- ZrScCu₂Si₂ [#31], periodic 2/2 multilayer: r2SCAN average nearest-neighbor distance around Sc (CN = 16) 3.037 Å